## Y3LuAs2SbBi (Pm)
DFT (PBEsol) results
electronic density of states near the Fermi level (within about 0.4 eV): 0.196 states/eV per atom
ΔE_mix vs. P2/m Lu4As2SbBi and P2/m Y4As2SbBi: 1.114 meV per atom

## Sr2AgGa3 (Fmmm), Si incorporated on the Ga sublattice (site 1 of 2), site fraction 1/18
DFT (PBEsol) results
electronic density of states near the Fermi level (within about 0.4 eV): 0.556 states/eV per atom

## Ti2Zr2MoC5 (R3m), neutral Ti-on-Zr antisite (site 1 of 2), 40-atom cell
HSEsol results
electronic density of states near the Fermi level (within about 0.4 eV): 0.172 states/eV per atom

## ZrTiMo2C4 (P-1), Ta substituting for Zr, 1 in 4
optPBE-vdW results
electronic density of states near the Fermi level (within about 0.4 eV): 0.329 states/eV per atom

## In2BiSe4 (Imma)
DFT-LDA results
electronic density of states near the Fermi level (within about 0.4 eV): 0.252 states/eV per atom

## Ti5C3Si2 (R-3m)
DFT-LDA results
electronic density of states near the Fermi level (within about 0.4 eV): 0.333 states/eV per atom

## LaY3Te4 (Cmmm)
rev-vdW-DF2 results
electronic density of states near the Fermi level (within about 0.4 eV): 0.599 states/eV per atom

## Fe5Ge3 (Im-3m)
rVV10 results
electronic density of states near the Fermi level (within about 0.4 eV): 0.812 states/eV per atom
spin polarisation near the Fermi level: 30.11 %
GH: 73.70 GPa
modulus of elasticity (Hill average): 196.4 GPa
second-order elastic constant C11: 257.1 GPa
second-order elastic constant C12: 164.3 GPa

## LaMn2Al2C (P4/mmm), neutral missing La atom, 24-atom supercell
HISS results
electronic density of states near the Fermi level (within about 0.4 eV): 0.332 states/eV per atom
spin polarisation near the Fermi level: -19.80 %
max. atomic spin moment ms: 3.277 Bohr magnetons

## CrTiVSe4 (P1)
r2SCAN+rVV10 results
electronic density of states near the Fermi level (within about 0.4 eV): 0.403 states/eV per atom
spin polarisation near the Fermi level: 77.85 %
max. atomic spin moment ms: 3.232 Bohr magnetons

## Ca6Sn2NS (Fm-3m)
DFT (PBEsol) results
electronic density of states near the Fermi level (within about 0.4 eV): 0.507 states/eV per atom

## Ti3SnC (Cmcm)
r2SCAN+rVV10 results
electronic density of states near the Fermi level (within about 0.4 eV): 0.636 states/eV per atom

## Ta3B2 (P4/mbm)
rMS-RPBEl results
electronic density of states near the Fermi level (within about 0.4 eV): 0.274 states/eV per atom

## Ti3Co2Pd2As4 (Pm), Au incorporated on the Pd sublattice (10-fold site), site fraction 1/6
hybrid DFT (HSE06) results
electronic density of states near the Fermi level (within about 0.4 eV): 0.306 states/eV per atom

## TaNb3W5 (Imm2)
DFT (PBEsol) results
electronic density of states near the Fermi level (within about 0.4 eV): 0.622 states/eV per atom
ΔE_mix vs. I4/mmm Nb4W5 and I4/mmm Ta4W5: -0.338 meV per atom

## TiRuRhAl (F-43m), Ga substituting for Al, 1 in 8
hybrid DFT (HSE06) results
electronic density of states near the Fermi level (within about 0.4 eV): 0.039 states/eV per atom

## Zr2Ti2Se5Te3 (P1)
DFT-LDA results
electronic density of states near the Fermi level (within about 0.4 eV): 0.420 states/eV per atom

## TiMoNi2Al4 (Pmm2), neutral Ni vacancy (next to 6 Al, 4 Ni and 2 Ti), 32-atom cell
hybrid DFT (HSE06) results
electronic density of states near the Fermi level (within about 0.4 eV): 0.415 states/eV per atom

## Sn5Ge4Si3 (Cm), neutral missing Ge atom (next to 2 Ge and 2 Si), 36-atom supercell
DFT (PBEsol) results
electronic density of states near the Fermi level (within about 0.4 eV): 0.191 states/eV per atom

## MgIrCuAl (F-43m)
DFT-LDA results
remark: doubtful
electronic density of states near the Fermi level (within about 0.4 eV): 0.371 states/eV per atom

## La8SnSb3Te4 (R-3m)
hybrid DFT (HSE06) results
electronic density of states near the Fermi level (within about 0.4 eV): 0.324 states/eV per atom

## Pt6Zn8Al (R-3)
DFT (r2SCAN) results
electronic density of states near the Fermi level (within about 0.4 eV): 0.358 states/eV per atom

## MnIr4Ga3 (I4/mmm)
DFT (r2SCAN) results
electronic density of states near the Fermi level (within about 0.4 eV): 0.222 states/eV per atom
spin polarisation near the Fermi level: 49.44 %
max. atomic spin moment ms: 3.950 Bohr magnetons

## Ta3In (Pm-3n), neutral missing Ta atom, 32-atom supercell
DFT (r2SCAN) results
electronic density of states near the Fermi level (within about 0.4 eV): 1.043 states/eV per atom

## Ti4InC2P (P-6m2)
hybrid DFT (HSE06) results
electronic density of states near the Fermi level (within about 0.4 eV): 0.362 states/eV per atom

## Pd2Si (P31m), Mg incorporated on the Pd sublattice (4-fold site), site fraction 1/18
GAM results
electronic density of states near the Fermi level (within about 0.4 eV): 0.182 states/eV per atom

## InGa4As2Sb3 (R3m), P substituting for Sb (site 3 of 3), 1 in 9
SOGGA11 results
electronic density of states near the Fermi level (within about 0.4 eV): 0.039 states/eV per atom

## K2Sc2Bi2Se (I4/mmm), neutral missing Sc atom, 35-atom supercell
DFT-LDA results
remark: doubtful: the cell, or its vacuum, may be too small for this result
electronic density of states near the Fermi level (within about 0.4 eV): 0.320 states/eV per atom

## Y5BSe4 (I4/m), neutral B vacancy, 40-atom cell
OFR2 results
electronic density of states near the Fermi level (within about 0.4 eV): 0.371 states/eV per atom

## rock-salt TiC
MS0 results
electronic density of states near the Fermi level (within about 0.4 eV): 0.128 states/eV per atom

## MAX-phase Ti2AlN, Mo incorporated on the Al sublattice, site fraction 1/8
HSE12 results
electronic density of states near the Fermi level (within about 0.4 eV): 0.267 states/eV per atom

## Hf2Zr2Al3 (P6/mmm)
WC results
electronic density of states near the Fermi level (within about 0.4 eV): 0.590 states/eV per atom